First-principles data

At the one-shot HSE06 on r2SCAN+rVV10 orbitals and geometries level, a free-standing (111) film of 5 cation layers cut from non-polar orthorhombic (Pbcn) HfO2 (indexed on a 4.9 × 5.7 × 5.2 Å cell, bare) (remark: not checked against measurements; it may have no barrier to the lower form; only metastable) shows a surface energy per unit area (mean of both faces) of 1.4 J/m² and a relative energy with the bulk monoclinic (P21/c) phase set to zero of 472.4 meV per cation.

According to one-shot HSE06 on r2SCAN+rVV10 orbitals and geometries, a free-standing (201) slab of antipolar orthorhombic (Pbca) Hf0.5Zr0.5O2 with 12 cation layers (indices defined for lattice constants 10.0, 5.2, 5.1 Å, hafnium and zirconium occupying alternate planes, nothing adsorbed) (remark: not checked against measurements) has a surface energy per unit area (mean of both faces) of 1.5 J/m², a relative energy with the bulk monoclinic (P21/c) phase set to zero of 347.9 meV per cation and an energy of the uncleaved crystal above the bulk monoclinic phase (space group P21/c) of 54.8 meV per cation.

According to LDA on r2SCAN+rVV10 geometries, a free-standing (010) slab of antipolar orthorhombic (Pbca) ZrO2 with 4 cation layers (clean slab, indexed to a 10.1 × 5.3 × 5.1 Å bulk cell) (remark: not checked against measurements; it may have no barrier to the lower form; only metastable) has a surface energy per unit area (mean of both faces) of 1.8 J/m², a relative energy with the bulk monoclinic (P21/c) phase set to zero of 730.7 meV per cation and an absolute vacuum-level difference between the two surfaces of 0.00 eV.